optB88-vdW//rev-vdW-DF2 gives the reaction Rh(C2H4)2(Cp)* → Rh(cyclo[CCHCHCHCH])(C2H4)2* + H* on Rh(211) precovered with 7.3 CO per nm² (slab cell with a surface area of 1.78 nm²) (remark: the same calculation in rev-vdW-DF2 missed its lab check on clean surfaces' barriers) a transition-state energy relative to the gas-phase reactant of -0.90 eV.